Sc5Co2Au [Fmmm], neutral Co monovacancy (V_Co) (site 2 of 2), 32-atom cell
functional: PBEsol
electronic DOS in a window of about ±0.4 eV centered on the Fermi energy: 1.099 states/eV per atom

NbW2MoS8 [Imm2], Sb substituting for W (Sb_W), 1 in 4
functional: r2SCAN+SOC
electronic DOS in a window of about ±0.4 eV centered on the Fermi energy: 0.343 states/eV per atom

Mo3Co [Pm-3n], Fe substituting for Co (Fe_Co), 1 in 8
functional: PBEsol
electronic DOS in a window of about ±0.4 eV centered on the Fermi energy: 1.097 states/eV per atom
spin polarization around the Fermi energy: -12.01 %
total spin magnetic moment of the cell: 10.61 μ_B
largest local magnetic moment (spin contribution): 1.889 μ_B

HfPd8Al2 [Immm], neutral Al monovacancy (V_Al), 33-atom cell
functional: PBEsol
electronic DOS in a window of about ±0.4 eV centered on the Fermi energy: 0.403 states/eV per atom

rock-salt ZrN [Fm-3m]
functional: r2SCAN+D3(BJ)-ATM
electronic DOS in a window of about ±0.4 eV centered on the Fermi energy: 0.320 states/eV per atom

ordered Ta0.5Nb0.5Rh3 [P4/mmm]
functional: rSCAN
electronic DOS in a window of about ±0.4 eV centered on the Fermi energy: 0.587 states/eV per atom

Nb3V8Al [P3m1], neutral Al-on-Nb antisite (Al_Nb) (next to 1 Al, 3 Nb and 12 V), 36-atom cell
functional: PBEsol
electronic DOS in a window of about ±0.4 eV centered on the Fermi energy: 1.165 states/eV per atom

PdPtGe [P6_3mc], neutral Ge monovacancy (V_Ge), 36-atom cell
functional: r2SCAN
electronic DOS in a window of about ±0.4 eV centered on the Fermi energy: 0.347 states/eV per atom